Calculated properties

Ta3O4N (P63/m) was studied in PET-MAD, harmonic, on a structure that the potential relaxed and DFT didn't, where its lowest Γ-point optical phonon frequency from a machine-learned potential (negative if imaginary) equals 30 cm⁻¹, its highest Γ-point phonon frequency without LO-TO splitting (machine-learning potential) equals 958 cm⁻¹, its lowest phonon frequency at cell-doubling wavevectors from a machine-learning potential (negative if imaginary) equals 18 cm⁻¹, its largest imaginary phonon frequency from a machine-learning potential (given as negative, 0 if none) equals 0 cm⁻¹, its phonon ω_max (MLIP) equals 958 cm⁻¹ and its MLIP-predicted mean phonon wavenumber equals 374 cm⁻¹.
CuAuGeSe3 (P4/nmm) was studied in r²SCAN+rVV10, where its cell volume per atom equals 20.6 Å^3/atom.